Computed values

When the reaction Ir(MeCp)(cod)* → Ir(cyclo[CCH2CH2CHCHCH2CH2CH])(MeCp)* + H* on Ir(111) (cod: 1,5-cyclooctadiene) is calculated with harmonic transition-state theory on RPBE//rev-vdW-DF2 (remark: no saddle was found on the path), the log10(k_rev/s⁻¹) at 300 °C, per site at unit coverages is -9.9 and the log₁₀ of the surface reaction probability per collision from the gas phase at 300 °C is -22.4.